## orthorhombic Ca2MoO4 [Pbam]
HSE06 results
static permittivity: 14.7

## orthorhombic BaAu2GeS4 [I222]
r2SCAN+rVV10 results
shear modulus: 12 GPa
Young's modulus: 32 GPa

## Rb2PuSe3 [C2/m]
HSE06 results
birefringence at 248 nm on HSE06's bands: 0.275
refractive index at 248 nm on HSE06's bands: 2.17

## CuGa3P2Se2 [P-4m2], temperature: 600, carriers: holes, doping: 19
r2SCAN results
mobility of holes at 600 K by AMSET along the second-best axis: 24 cm²/(V s)
share of polar phonons in the pure crystal's scattering of holes at 600 K: 91 %
rate at which polar phonons scatter holes in the pure crystal at 600 K: 85.1 per ps
mobility with 10¹⁹ holes per cm³ at 600 K by AMSET: 14 cm²/(V s)
conductivity with 10¹⁹ holes per cm³ at 600 K by AMSET: 22 S/cm
peak power factor with holes at 600 K by AMSET along the best axis: 38.6 μW/(cm K²)